First-principles data

| Crystal | Space group | Method | Result |
|---|---|---|---|
| WMnRh6 | No. 123 | r2SCAN meta-GGA | first-neighbor distance r(Rh–Rh) 2.67 Å; dNN(W–Rh) 2.68 Å; dNN(Mn–Rh) 2.70 Å |
| Sr8Bi5Se | No. 82 | r2SCAN+rVV10 | n(Bi 6s) per atom summed over filled states 1.8; Bi 6s-band center vs. EF (occupied states) -9.68 eV; n(Bi 6p) per atom summed over filled states 4.8; Bi 6p-band center vs. EF (occupied states) -1.06 eV; n(Se 4p) per atom summed over filled states 5.4; Se 4p-band center vs. EF (occupied states) -2.72 eV |